Calculated properties

r2SCAN+rVV10 predicts that the reaction N-H* + RuO4 → N-RuO3(OH)* on amorphous Si3N4 with 4.3 F and 4.3 NH per nm² (1.16 nm² cell) (remark: this method missed its lab check on barriers; a lower path may exist; its edge-sharing tetrahedra may be unusually reactive; one patch of a glass that a learned potential made; the slab has a lower form) has an activation energy from the adsorbed state of 1.83 eV and an apparent barrier (transition state vs. separated reactants) of 1.25 eV.
HSE06-D3(BJ)//r2SCAN+rVV10 predicts that the reaction O-SiMe2(NMe2)* + N2H4 → O-SiMe2(NHNH2)* + HNMe2 (co-reactant's ligand exchange; following O-H* + SiMe2(NMe2)2 → O-SiMe2(NMe2)* + HNMe2; the grafted Si is bonded to one O of the surface) on α-cristobalite SiO2(101) with 4.9 single silanols per nm² (1.63 nm² cell) (remark: r2SCAN+rVV10 missed its lab check on barriers; a higher saddle may lie on the way) has an activation barrier relative to the adsorbed state of 1.43 eV, an apparent activation energy (TS relative to the separated reactants) of 0.56 eV and an Ea,rev (from adsorbed products) of 0.71 eV.
rev-vdW-DF2//r2SCAN+rVV10 predicts that the reaction SnH3* → SnH* + H2(g) (elimination from an adsorbed fragment; the group's H leaves with one of its own H atoms) at the two atoms of one dimer (Ge-SnH3 and Ge-H) on otherwise hydrogen-terminated Si(001) 2x1 surface (2.36 nm² simulation cell) (remark: not checked against measurements; a higher saddle may lie on the way; the surface rearranged as it relaxed) has an activation energy barrier (Ea) of 1.17 eV and an Ea,rev (from adsorbed products) of 0.79 eV.
r2SCAN+rVV10 predicts that the reaction O-H* + GaMe3 → O-GaMe2* + CH4 (first ligand exchange) on hydroxylated monoclinic HfO2(001), with 7.6 bridging OH per nm² (computational cell spanning 1.06 nm^2) (remark: this method missed its lab check on barriers) has an energy barrier relative to the adsorbed reactants of 0.61 eV, a ΔE‡ relative to separated reactants of -0.60 eV, an activation barrier for the reverse reaction, starting from the adsorbed products of 0.85 eV and an overall activation energy (maximum energy increase from any state to any later state, including desorption) of 0.61 eV.
r2SCAN+rVV10 predicts that the reaction PH3(g) + H* → PH2* + H2(g) (exchange with a surface group; the two bonds swap partners) at a surface Ge atom on H-covered Ge(001)-2×1 (2.56 nm² cell) (remark: not checked against measurements) has an activation barrier relative to the adsorbed state of 2.10 eV, an apparent activation energy (TS relative to the separated reactants) of 1.88 eV, an Ea,rev (from adsorbed products) of 2.22 eV and an overall activation energy, largest rise from any state to a later one, with desorption included of 2.10 eV.
RPBE//r2SCAN+rVV10 gives the reaction ZnEt2 → ZnEt* + Et* (ZnEt2 = diethylzinc) on pristine TiN(100) (1.16 nm² periodic slab model) (remark: r2SCAN+rVV10 missed its lab check on barriers) an activation energy from the adsorbed state of 1.20 eV and an apparent barrier (transition state vs. separated reactants) of 1.54 eV.
RPBE//r2SCAN+rVV10 predicts that the reaction Et* + H* → C2H6 (ligand's removal by adsorbed hydrogen; following C2H6 → Et* + H*) on pristine Ir(111) surface (1.02 nm² simulation cell) (remark: not checked against measurements) has an activation energy barrier (Ea) of 0.58 eV and an Ea,rev (from adsorbed products) of 0.88 eV.
rev-vdW-DF2//r2SCAN+rVV10 gives the reaction ethanedithiol → HS* + C2H4* + HS* (in which further bonds part too; ethanedithiol = 1,2-ethanedithiol) on pristine Cu(111) (0.88 nm² periodic slab model) (remark: r2SCAN+rVV10 missed its lab check on barriers) an activation energy from the adsorbed state of 0.59 eV and an apparent barrier (transition state vs. separated reactants) of -0.35 eV.
rev-vdW-DF2//r2SCAN+rVV10 predicts that the reaction H* + H* → H2(g) (recombinative desorption) at two top atoms that surface each other across a trough (Ga-H and N-H) on otherwise clean GaN(10-10) (1.32 nm² cell) (remark: r2SCAN+rVV10 missed its lab check on barriers) has an activation energy barrier (Ea) of 1.31 eV, an Ea,rev (from adsorbed products) of 0.13 eV and an overall activation energy, largest rise from any state to a later one, with desorption included of 1.31 eV.
rev-vdW-DF2//r2SCAN+rVV10 predicts that the etch step *MoF + *F → MoF2(g) (the Mo is an adatom, and takes F from the terrace) on Mo(110) with 0.9 F per nm² on its terrace (1.12 nm² cell) (remark: not checked against measurements; a higher saddle may lie on the way) has a forward activation energy of 0.62 eV and a reverse activation barrier relative to the adsorbed products of 0.24 eV.
rev-vdW-DF2//r2SCAN+rVV10 predicts that the reaction MoOCl4 → MoOCl3* + Cl* on non-crystalline Al2O3 with 7.2 surface OH groups per square nanometer (1.11 nm² periodic slab model) (remark: r2SCAN+rVV10 missed its lab check on barriers; includes a surface proton's move; one patch of a glass that a learned potential made; the saddle may be that of another motion; the slab has a lower form) has an activation energy from the adsorbed state of 1.19 eV.
rev-vdW-DF2//r2SCAN+rVV10 gives the reaction SiH2Cl2(g) → SiH2Cl* + Cl* (dissociative adsorption; the two halves go to the two atoms of one dimer) at whichever two nearby dimer atoms give the lowest path (bare Si and bare Si) on clean Si(001)-2×1 at an in-plane strain of −1.5% (2.29 nm² simulation cell) (remark: r2SCAN+rVV10 missed its lab check on barriers) an activation barrier relative to the adsorbed state of 0.12 eV, an apparent activation energy (TS relative to the separated reactants) of -0.32 eV, a barrier for the reverse reaction of 1.82 eV and an Ea,overall (largest energy increase from any state to a later one) of 0.12 eV.
rev-vdW-DF2//r2SCAN+rVV10 gives the reaction BuPO3H2 → O2P(OH)Bu* + H* (by O-H scission; BuPO3H2 = butylphosphonic acid) on pristine Ru(0001) (1.01 nm² periodic slab model) (remark: r2SCAN+rVV10 missed its lab check on barriers) an activation energy from the adsorbed state of 0.29 eV and an apparent barrier (transition state vs. separated reactants) of -1.16 eV.
rev-vdW-DF2//r2SCAN+rVV10 predicts that the reaction O-H* + AlMe2(OiPr) → O-AlMe(OiPr)* + CH4 (AlMe2(OiPr) = isopropoxodimethylaluminium) on Cu2O(100) with 5.6 bridging OH per nm² (a model of copper's native oxide) (1.43 nm² cell) (remark: r2SCAN+rVV10 missed its lab check on barriers; includes a rearrangement of the surface) has an activation energy from the adsorbed state of 0.62 eV.
rev-vdW-DF2//r2SCAN+rVV10 predicts that the reaction N-AlMeCl* + NH3 → N-AlCl(NH2)* + CH4 (co-reactant's ligand exchange; following N-H* + AlMe2Cl → N-AlMeCl* + CH4; the grafted Al is bonded to one N and one NH2 of the surface) on AlN(10-10), with one NH2 on each top Al and one H on each top N (0.93 nm² cell) (remark: r2SCAN+rVV10 missed its lab check on barriers) has an activation barrier relative to the adsorbed state of 1.53 eV, an apparent activation energy (TS relative to the separated reactants) of 1.16 eV, an Ea,rev (from adsorbed products) of 2.37 eV and an overall activation energy, largest rise from any state to a later one, with desorption included of 1.53 eV.
ωB97M-V//r2SCAN+rVV10 with a CCSD(T) cluster correction predicts that the reaction SiH3* + H* → SiH2* + H2(g) (elimination from an adsorbed fragment; the group's H leaves with the other site's H) at an atom of a step's edge and the lower terrace's nearest (Si-SiH3 and C-H) on otherwise H-covered 4H-SiC(000-1) with bilayer steps (2.62 nm² cell) (remark: not checked against measurements) has an activation energy barrier (Ea) of 3.34 eV and an Ea,rev (from adsorbed products) of 2.55 eV.
r2SCAN+rVV10 gives the reaction SiH4(g) + H* → SiH3* + H2(g) (exchange with a surface group; the molecule's Si atom gives one of its own H atoms to the leaving group, and takes the surface's) at a surface In atom on H-precovered InN(0001) (θ_H = 0.75 ML, cell area 1.30 nm²) (remark: not checked against measurements; the saddle covers only part of the step) an activation barrier relative to the adsorbed state of 0.89 eV, an apparent activation energy (TS relative to the separated reactants) of 0.39 eV and an Ea,rev (from adsorbed products) of 0.93 eV.